Computed values

* K2TlCd2F7 in I4/mmm, #139: DFT (r2SCAN) energy above hull 26 meV/atom, cohesive energy 3.55 eV/atom, density 5.00 g/cm³, formation energy with spin-orbit coupling -2.525 eV/atom